Simulation summary

Sn2HfRuO6 (space group C2/m) by MACE-MPA-0 (machine-learned potential) → lowest zone-centre optic mode frequency (negative when imaginary) 34.17 cm⁻¹
In3PAs2 (space group I-4m2) by MACE-MPA-0 (machine-learned potential) → lowest zone-centre optic mode frequency (negative when imaginary) 56.18 cm⁻¹
ordered Mo0.5W0.5N (space group Pmm2) by PBEsol → lowest zone-centre optic mode frequency (negative when imaginary) 110.8 cm⁻¹
ScGaAl2N4 (space group Cm) by PBEsol → lowest zone-centre optic mode frequency (negative when imaginary) 171.9 cm⁻¹
ZrRuN2 (space group R-3m), biaxial ε_∥ = +2%, (0001) plane by PET-OMAD-S+D3(BJ) (machine-learned potential) → lowest zone-centre optic mode frequency (negative when imaginary) 138.3 cm⁻¹
Sr3NCl3 (space group Pm-3m) by PET-OMat-S+D3(BJ) (machine-learned potential) → lowest zone-centre optic mode frequency (negative when imaginary) -108.5 cm⁻¹
AgNiAl2 (space group P-6m2) by EAM (force field) (remark: doubtful: it relaxed to a cell whose proportions differ from the given one's by over 8%) → lowest zone-centre optic mode frequency (negative when imaginary) 55.68 cm⁻¹
SrZrN2 (space group R-3m), under biaxial strain of -2.4% in the (0001) plane, other dimensions fixed by PET-MAD-S 1.6 (machine-learned potential) → lowest zone-centre optic mode frequency (negative when imaginary) 122.8 cm⁻¹
Ca2ZrHfO6 (space group P4/mmm) by MACE-MPA-0 (machine-learned potential) → lowest zone-centre optic mode frequency (negative when imaginary) -158.6 cm⁻¹
GaAl2BN4 (space group P3m1) by PBE → lowest zone-centre optic mode frequency (negative when imaginary) 127.6 cm⁻¹, average ε_∞ 5.032
ordered PbS0.5Se0.5 (space group R-3m), at 0.5 GPa by PBEsol → lowest zone-centre optic mode frequency (negative when imaginary) 56.18 cm⁻¹
Co3Pt3Fe2 (space group R3m) by MACE-MPA-0 (machine-learned potential) → lowest zone-centre optic mode frequency (negative when imaginary) 29.71 cm⁻¹